Calculated properties

amorphous In-Ga-Zn oxide (In:Ga:Zn = 3:1:2), O atom (bonded to 3 In; 3.81 Å from the defect) at an O vacancy (charge 0; the missing O was bonded to 3 In; nearest metals In at 1.8 Å, In at 1.8 Å, In at 2.1 Å, Ga at 3.6 Å and Zn at 3.7 Å) | HSE06 on r2SCAN geometries (remark: such values missed their lab check; a learned potential made the glass) | ¹⁷O quadrupolar coupling constant C_Q: 4.28 MHz
free pair of neutral carbon and calcium atoms, lowest state found, E(AB) − E(A) − E(B) | scalar-relativistic r2SCAN (remark: not checked against measurements) | pair potential V(r) at r = 0.8 Å: 66.11 eV | pair potential V(r) at r = 0.9 Å: 37.67 eV | pair potential V(r) at r = 1 Å: 21.71 eV | pair potential V(r) at r = 1.1 Å: 12.74 eV | pair potential V(r) at r = 1.2 Å: 7.553 eV | pair potential V(r) at r = 1.3 Å: 4.386 eV